gaseous W(C6H6)2, name: bis(benzene)tungsten; binary-encounter-Bethe (BEB) theory on G0W0 levels//ωB97X-D3(BJ) (remark: not checked against measurements); maximum total electron-impact ionization cross section 40.5 Å²; position of the maximum in the electron ionisation cross-section 64 eV
gaseous Pt(CO)2(CNMe), name: dicarbonyl(methyl isocyanide)platinum; binary-encounter-Bethe (BEB) theory on G0W0 levels//ωB97X-D3(BJ) (remark: not checked against measurements); maximum total electron-impact ionization cross section 20.4 Å²; position of the maximum in the electron ionisation cross-section 80 eV